DFT results

DFT-r2SCAN predicts that UIrPt$_{4}$ (#216) has a partial DOS of U 6d states at E$_{F}$ per eV and U atom of 0.18, a partial DOS of U 5f states at E$_{F}$ per eV and U atom of 1.98, a partial DOS of Ir 5d states at E$_{F}$ per eV and Ir atom of 1.27 and a partial DOS of Pt 5d states at E$_{F}$ per eV and Pt atom of 0.37.
r2SCAN+rVV10 predicts that La$_{3}$Si$_{3}$Cl$_{2}$ (#12) has a partial DOS of La 5d states at E$_{F}$ per eV and La atom of 0.46, a partial DOS of La 4f states at E$_{F}$ per eV and La atom of 0.084, a partial DOS of Si 3p states at E$_{F}$ per eV and Si atom of 0.15 and a partial DOS of Cl 3p states at E$_{F}$ per eV and Cl atom of 0.021.